crystal, space group, case, functional, maximum PF/τ at room temperature [×10¹⁰ W/(m K² s)], maximum PF/τ at 600 K [×10¹⁰ W/(m K² s)], maximum PF/τ at 900 K [×10¹⁰ W/(m K² s)]
monoclinic BaSnV2O8, C2/m, negative charge carriers (e⁻), r²SCAN + SOC, 16, 24, 25
Y2Ge2O7, C2/m, holes, HSE06 + SOC, 12, 20, 22